Computed values

| Formula | Space group | Case | Method | Remark | Result | measured |
|---|---|---|---|---|---|---|
| ScInN₂ | R3̄m | - | GGA-PBEsol | - | lowest optical phonon at the zone centre (negative if imaginary) 133.2 cm⁻¹; mean electronic relative permittivity 9.049 | - |
| LiCuPbN₂ | P4̄m2 | - | GGA-PBEsol | - | lowest optical phonon at the zone centre (negative if imaginary) -35.36 cm⁻¹ | - |
| Ba₂CuO₂Cl | R3̄m | biaxial ε_∥ = -1%, (0001) plane | GGA-PBEsol | - | lowest optical phonon at the zone centre (negative if imaginary) 43.38 cm⁻¹; mean electronic relative permittivity 3.815; long-wavelength refractive index (mean over directions) 1.953; birefringence (extraordinary less ordinary index) -0.090 | - |
| YInO3 | R32 | - | MACE-MPA-0 (machine-learned potential) | - | lowest optical phonon at the zone centre (negative if imaginary) 123.1 cm⁻¹ | - |
| B1 indium nitride | - | +1.6% strain applied along the [001] axis | MACE-MPA-0 (machine-learned potential) | - | lowest optical phonon at the zone centre (negative if imaginary) 130.8 cm⁻¹ | - |
| BiSbTe₂ | P3m1 | biaxial ε_∥ = -2.4%, (0001) plane | MACE-MPA-0+D3(BJ) (machine-learned potential) | - | lowest optical phonon at the zone centre (negative if imaginary) 20.38 cm⁻¹ | - |
| CdHgSTe | P3m1 | biaxial ε_∥ = +2%, (0001) plane | PW91 | - | lowest optical phonon at the zone centre (negative if imaginary) 23.17 cm⁻¹ | - |
| KBe2BO3F2 | R32 | at 10 GPa | GGA-PBEsol | - | lowest optical phonon at the zone centre (negative if imaginary) 158.6 cm⁻¹; mean electronic relative permittivity 2.618; long-wavelength refractive index (mean over directions) 1.618; birefringence (extraordinary less ordinary index) -0.063 | KBe2BO3F2 (R32) at ambient pressure: refractive index = 1.479 (single crystal, at 589.3 nm, in the basal plane), size of the birefringence = 0.08 (single crystal, at 200 nm) |
| InGaAlP3 | P3m1 | - | PET-OMat-S (machine-learned potential) | - | lowest optical phonon at the zone centre (negative if imaginary) 58.03 cm⁻¹ | - |
| SnGeSe₄ | - | nanosheet, in-plane ε_xx = ε_yy = -1.2% | GGA-PBE | - | lowest optical phonon at the zone centre (negative if imaginary) 67.06 cm⁻¹ | - |
| GeSb₂Se₄ | - | nanosheet | PET-OMat-S (machine-learned potential) | - | lowest optical phonon at the zone centre (negative if imaginary) 23.81 cm⁻¹ | - |
| Au₄In₇Sn | P4̄3m | - | DFT-LDA | - | lowest optical phonon at the zone centre (negative if imaginary) 52.73 cm⁻¹ | - |
| Cd2HgS2Se | Cm | - | DFT-LDA | - | lowest optical phonon at the zone centre (negative if imaginary) 32.38 cm⁻¹ | - |
| InAlPAs | P3m1 | -2.4% (0001) biaxial strain, out-of-plane dimension fixed | GFN1-xTB (tight binding) | - | lowest optical phonon at the zone centre (negative if imaginary) -32.44 cm⁻¹ | - |
| Nb2Mo2Se7Te | Pm | - | GFN1-xTB (tight binding) | doubtful: it relaxed to a cell whose proportions differ from the given one's by over 8% | lowest optical phonon at the zone centre (negative if imaginary) 27.91 cm⁻¹ | - |
| MgGeN₂ (magnesium germanium nitride) | P3m1 | +3% (0001) biaxial strain, out-of-plane dimension fixed | GGA-PBEsol | - | lowest optical phonon at the zone centre (negative if imaginary) 164.4 cm⁻¹ | - |
| cadmoselite (cadmium selenide) | - | - | r²SCAN | - | lowest optical phonon at the zone centre (negative if imaginary) 32.06 cm⁻¹ | - |
| Pb₂SnTiO₆ | P4mm | - | DFT-LDA | - | lowest optical phonon at the zone centre (negative if imaginary) -77.43 cm⁻¹; mean electronic relative permittivity 6.767; long-wavelength refractive index (mean over directions) 2.601 | - |
| Ge₂Si | I4̄m2 | biaxial ε_∥ = +1%, (001) plane | MACE-MPA-0 (machine-learned potential) | - | lowest optical phonon at the zone centre (negative if imaginary) 90.75 cm⁻¹ | - |
| Sr₂ZrTiO₆ | Fm3̄m | same cell size and shape as Ba₂ZrTiO₆ | GGA-PBEsol | - | lowest optical phonon at the zone centre (negative if imaginary) -121.3 cm⁻¹; mean electronic relative permittivity 5.401; long-wavelength refractive index (mean over directions) 2.324; birefringence (extraordinary less ordinary index) 0.000 | - |
| HfTiO₄ (hafnium titanate) | P4̄m2 | - | GGA-PBEsol | - | lowest optical phonon at the zone centre (negative if imaginary) -135.0 cm⁻¹; mean electronic relative permittivity 6.736; long-wavelength refractive index (mean over directions) 2.595; birefringence (extraordinary less ordinary index) -0.303 | HfTiO4 (orthorhombic, Pbcn): refractive index = 2.2 (film, at 550 nm, annealed, XPS Hf:Ti 0.38:0.62) |
| InGa₂Sb₃ | P6₃mc | - | GGA-PBE | - | lowest optical phonon at the zone centre (negative if imaginary) 24.79 cm⁻¹ | - |
| wurtzite CdTe | P63mc | - | Stillinger-Weber (force field) | - | lowest optical phonon at the zone centre (negative if imaginary) 53.31 cm⁻¹ | - |
| LuNi2Si2 | I4/mmm | -3% biaxial strain in the (001) plane, other dimensions held | GGA-PBEsol | - | lowest optical phonon at the zone centre (negative if imaginary) 158.1 cm⁻¹ | - |
| CuO (cupric oxide) | P4₂/mmc | same cell size and shape as AgO | DFT-LDA | - | lowest optical phonon at the zone centre (negative if imaginary) 135.3 cm⁻¹ | - |
| ZrTaN2 | P-6m2 | -2.25% uniaxial strain along [11-20] | GGA-PBE | - | lowest optical phonon at the zone centre (negative if imaginary) 133.3 cm⁻¹ | - |
| PtCu₂Al | P2/m | - | EAM (force field) | doubtful: it relaxed to a cell whose proportions differ from the given one's by over 8% | lowest optical phonon at the zone centre (negative if imaginary) 63.68 cm⁻¹ | - |
| tetragonal barium titanate | - | same cell size and shape as PbTiO₃ | GGA-PBEsol | - | lowest optical phonon at the zone centre (negative if imaginary) 166.2 cm⁻¹ | - |
| LaPO4 | I41/amd | - | PET-OMAD-S (machine-learned potential) | - | lowest optical phonon at the zone centre (negative if imaginary) 70.21 cm⁻¹ | - |
| LiPtInGa | F4̄3m | - | GGA-PBE | - | lowest optical phonon at the zone centre (negative if imaginary) 104.3 cm⁻¹ | - |
| Ba2CaWO6 | I4/m | +2.4% biaxial strain in the (110) plane | GGA-PBEsol | - | lowest optical phonon at the zone centre (negative if imaginary) 37.21 cm⁻¹; mean electronic relative permittivity 4.546; long-wavelength refractive index (mean over directions) 2.132 | - |
| CuZn₄O₅ | R3m | - | MACE-MPA-0 (machine-learned potential) | - | lowest optical phonon at the zone centre (negative if imaginary) 46.15 cm⁻¹ | - |